{"formula": "SnCu2Ag", "sg": "P21/m, no. 11", "case": "(010) facet, 6.7 Å film", "xc": "MACE-MPA-0 (machine-learned potential)", "surface energy [J/m2]": 0.67}
{"formula": "Zn5S2Se2Te", "sg": "Imm2, no. 44", "case": "(100) facet, 8.0 Å film", "xc": "HSE03", "calculated smallest direct gap [eV]": 2.305}
{"formula": "GeSc2Se2Te2", "sg": "Imm2", "case": "(100) surface, 5.7 Å film", "xc": "rVV10", "electron affinity [eV]": 4.21}
{"formula": "orthorhombic perovskite TiBaO3", "case": "substitutional Cl on the O site (ClO) (next to 2 Ti), 5.56% Cl", "xc": "PBE", "lattice constant a [Å]": 4.307, "lattice constant b [Å]": 5.707, "lattice constant c [Å]": 5.718, "mean distance from the doped site to its 2 nearest neighbours [Å]": 2.422, "change in volume per atom [%]": 4.828}
{"formula": "ordered GaTe0.75Se0.25", "sg": "P3m1, no. 156", "case": "substitutional S on the Se site (SSe), 1 in 4", "xc": "PBE+D3(BJ)", "substitution energy [eV]": -0.13}
{"formula": "Ge5SSeTe3", "sg": "Cm", "xc": "PBE", "energy of formation [eV/atom]": -0.14}
{"formula": "TiSiO4", "sg": "Cmmm, no. 65", "case": "(100) facet, 9.4 Å film", "xc": "PBE", "electron affinity [eV]": 6.80}
{"formula": "RuO2", "sg": "P42/mnm, no. 136", "case": "(001) facet, 6.2 Å film", "xc": "LDA", "density of states within about 0.2 eV of the Fermi level [states/eV per atom]": 0.589}